Computed values

[DFT-HSE06] Ti_i (intralayer) in free-standing monolayer 2H-MoSe2 (remark: the same atoms are lower as another defect; a charge is only barely stable; such values missed their lab check): transition level above valence band (+1/0) = 0.11 eV, transition level below conduction band (+1/0) = 1.87 eV, transition level relative to the vacuum level (+1/0) = -5.62 eV
[DFT-r2SCAN] α-Al2O3 (space group R-3c), W on Al's site, net spin 0 μB at charge -3 and 1 μB at charge -4 (remark: one charge is never the lowest (negative U); an unsure charge correction; a lower state was found; this method missed its lab check): transition level above valence band (-3/-4) = 6.59 eV, transition level below conduction band (-3/-4) = 0.56 eV